First-principles data

## amorphous SrTiO3, reaction Sr-O + HCl → Sr-Cl + H-O of one molecule with one Sr-O bond, at one 2.48 Å bond picked for a low transition state, with the attacked Sr bonded to 7 O, and the leaving O to 1 Ti and 3 Sr at angles of 96°, 98° and 156° to the bond
PBE0-D3(BJ) on r2SCAN+rVV10 geometries results
remark: a learned potential made the glass; the molecule falls apart with no barrier; the attacked bond doesn't fully break
theoretical cell bandgap at the Γ point after the reaction: 5.33 eV

## Si2N2O (amorphous), reaction Si-N + HCl → Si-Cl + H-N of one molecule with one Si-N bond, attack at Si bearing 1 O and 3 N, on one 1.87 Å bond picked for its low-lying product, the leaving N shared by 3 Si at 89° and 153° to the bond
r2SCAN+rVV10 results
remark: a learned potential made the glass
theoretical zone-centre energy gap of the cell prior to the molecule's arrival: 3.21 eV
theoretical supercell band gap at Γ with the unreacted molecule nearby: 3.21 eV
theoretical Γ-point band gap of the cell at the transition state: 3.33 eV
theoretical cell bandgap at the Γ point after the reaction: 3.40 eV

## TiO2 (amorphous), reaction Ti-O + HCl → Ti-Cl + H-O of one molecule with one Ti-O bond, local geometry of one site picked for low-energy transition and final states: 2.08 Å bond from the attacked Ti (5 O ligands) to the leaving O (bound to 2 Ti, 143° apart)
PBE0-D3(BJ) on r2SCAN+rVV10 geometries results
remark: a learned potential made the glass
theoretical zone-centre energy gap of the cell prior to the molecule's arrival: 4.97 eV

## Ta2O5 (amorphous), reaction Ta-O + HBr → Ta-Br + H-O of one molecule with one Ta-O bond, one representative site, d(Ta–O) = 1.93 Å, ∠Ta–O–Ta = 135°, attacked Ta bound to 5 O, leaving O to 2 Ta
PBE0-D3(BJ) on r2SCAN+rVV10 geometries results
remark: a learned potential made the glass; the molecule falls apart with next to no barrier; the attacked bond doesn't fully break
theoretical cell bandgap at the Γ point after the reaction: 5.05 eV

## Hf2Si2O5N2 (amorphous), reaction Si-N + HCl → Si-Cl + H-N of one molecule with one Si-N bond, one site chosen for a low TS energy: bond length 1.75 Å, Si under attack bound to 2 O and 2 N, departing N bound to 3 Si at 110° and 120° from the bond
PBE0-D3(BJ) on r2SCAN+rVV10 geometries results
remark: a learned potential made the glass; the attacked bond doesn't fully break; a higher saddle may lie on the way
theoretical Γ-point band gap of the cell at the transition state: 4.95 eV

## amorphous SiBCN with 8 at.% H (Si28B24N54C8H10 model), reaction B-C + HBr → B-Br + H-C of one molecule with one B-C bond, for one 1.72 Å bond picked to give a low-energy transition state, where C bonded to 4 B (at 87°, 109° and 119° to the bond) is displaced from B bonded to 1 N and 2 C
r2SCAN+rVV10 results
remark: the glass is a bond-switching model; this glass's gap and easiest reactions may be those of defects; the molecule splits at another bond first
theoretical cell bandgap at the Γ point after the reaction: 2.13 eV

## amorphous InGaZnO4, reaction Zn-O + HBr → Zn-Br + H-O of one molecule with one Zn-O bond, at one 2.01 Å bond picked as typical, with the attacked Zn bonded to 4 O, and the leaving O to 2 Zn and 2 In at angles of 107°, 118° and 127° to the bond
PBE0-D3(BJ) on r2SCAN+rVV10 geometries results
remark: a learned potential made the glass; the molecule falls apart with no barrier
theoretical cell bandgap at the Γ point after the reaction: 3.18 eV

## Nb2O5 (amorphous), reaction Nb-O + H2S → Nb-SH + H-O of one molecule with one Nb-O bond, for one 1.83 Å Nb–O bond selected for low product energy, attacked Nb coordinated by 5 O, leaving O by 2 Nb, Nb–O–Nb angle 109°
PBE0-D3(BJ) on r2SCAN+rVV10 geometries results
remark: a learned potential made the glass
theoretical zone-centre energy gap of the cell prior to the molecule's arrival: 5.09 eV
theoretical supercell band gap at Γ with the unreacted molecule nearby: 4.77 eV